Computed values

aqueous conversion of [Sr(C6H5O7)(H2O)5]⁻ (square antiprismatic, singlet, ligand bound by 1 alcohol OH and 2 carboxyl O, protonated at coordinated alcohol O) to [Sr(C6H5O7)(H2O)6]⁻ (dodecahedral, singlet, ligand bound by 2 carboxyl O, protonated at alcohol O), balanced by liquid water; ligand, in any protonation state: citrate / ωB97M-V/SMD//B3LYP-D4 with 12 explicit outer waters and a learned potential's vibrations (remark: not checked against measurements; unsure by about 10 kJ/mol) / standard Gibbs energy change at 25 °C 21.0 kJ/mol
(CH3)3CN + O → CH3C(CH2)(CH3)N + OH reaction with all species adsorbed on Mo(110) / harmonic transition-state theory on rev-vdW-DF2 (remark: this method missed its lab check on barriers) / log10 k_fwd (s⁻¹ per site, unit coverages) at 200 °C -3.4 / log10 k_fwd (s⁻¹ per site, unit coverages) at 300 °C -0.7 / log10 k_fwd (s⁻¹ per site, unit coverages) at 400 °C 1.2 / base-10 logarithm of the per-site reverse rate constant in s⁻¹ at 300 °C and unit coverages 7.2
orthorhombic TiSi2 (titanium silicide) (Fddd), indium atom occupying a titanium lattice site / r²SCAN (remark: not checked against measurements) / solution energy of In relative to bulk In and bulk Ti 4.40 eV
isolated neutral Cu–In atom pair, lowest state found, impact parameter b = 0, vs. Ecm / scalar-relativistic ωB97M-V (remark: not checked against measurements) / turning-point distance for a collision energy of 1000 eV 0.621 Å / turning-point distance for a collision energy of 3000 eV 0.4495 Å
c-In2O3, copper atom occupying an indium lattice site, charge -1, spin 1/2, on the In site with 6 O at a mean 2.19 Å, about C2 symmetry, nucleus: In with 6 O at 2.13 to 2.23 Å, 3.72 Å from the atom with the most spin, mean of 2 alike / r2SCAN on HSE06 geometries (remark: the isotropic part lacks core polarization) / isotropic hyperfine coupling constant a_iso for ¹¹⁵In -6.56 MHz / axial hyperfine parameter b for indium-115 (with A∥ = a + 2b) 1.31 MHz
F on O's site in amorphous In-Ga-Zn oxide (In:Ga:Zn = 3:2:1), at an O site originally bonded to Ga at 2.00 Å, In at 2.15 Å, In at 2.17 Å, In at 2.23 Å, Fermi level at the conduction band minimum, against ½F2 and ½O2 / r²SCAN (remark: a learned potential made the glass; not checked against measurements; one site in one model) / ΔEf (charge +1) -1.34 eV
hexagonal AlN (aluminum nitride) (P6_3mc), (01-12) facet, wurtzite-type slab 18.3 Å thick, stepped surface with cell edges of 6.21 and 7.96 Å enclosing 67°, for the nitrogen atom 0.05 Å deeper than the top atom of one face / r²SCAN (remark: may depend on the slab's thickness) / net Bader charge -2.36 e / d_min(N-Al) 1.768 Å
Si(111), with one H on each top Si atom, C atom (in C5H3F6O2; bonded to H and 2 C) of reacted hexafluoroacetylacetone (enol) (turned into C5H3F6O2 (with H from the slab, on Si)), coverage 0.87 per nm² / r2SCAN ΔSCF on r2SCAN+rVV10 geometries (remark: not checked against measurements; other products may be lower) / C 1s CLS (ref. C bonded to H and 2 C in Hhfac gas) -2.37 eV / initial-state part of the C 1s shift (relative to C bonded to H and 2 C in gaseous Hhfac) -0.94 eV / final-state (screening) part of the C 1s shift (relative to C bonded to H and 2 C in gaseous Hhfac) -1.43 eV
bare (110)-oriented tungsten surface, ordered monolayer of the alcohol C8H18O (R-OH → RO* + ½ H2, R = octyl) / BEEF-vdW on rev-vdW-DF2 geometries (remark: not checked against measurements; a small difference, which magnifies errors) / energy change per molecule added on taking the packing density from 3.54 to 4.04 per nm² (negative if energy is released) -1.8 eV / energy change per molecule added on taking the packing density from 4.04 to 4.72 per nm² (negative if energy is released) -1.5 eV
scission of surface-bound Ru(CO)2 into surface-bound Ru(CO) and CO on Ru(0001) / harmonic transition-state theory on RPBE//rev-vdW-DF2 / log10(kf/s⁻¹) at 200 °C 12.1 / log10(kf/s⁻¹) at 300 °C 12.4 / log10(kf/s⁻¹) at 400 °C 12.6 / base-10 logarithm of the per-site reverse rate constant in s⁻¹ at 300 °C and unit coverages 9.3
the gas-phase reaction [LuCl3]2 → 2 LuCl3 / ωB97M(2)//PBE0-D3(BJ) (remark: not checked against measurements) / dissociation enthalpy at 298 K 228.8 kJ/mol
AlSb (F-43m), Hf on Al's site / DD-RSH-CAM / nearest-neighbor Hf-Sb distance (charge state +1) 2.79 Å / displacement of Hf from the lattice site in charge state +1 0.13 Å / nearest-neighbor Hf-Sb distance (charge state 0) 2.79 Å / displacement of Hf from the lattice site in charge state 0 0.02 Å / nearest-neighbor Hf-Al distance (charge state -1) 2.86 Å / displacement of Hf from the lattice site in charge state -1 2.43 Å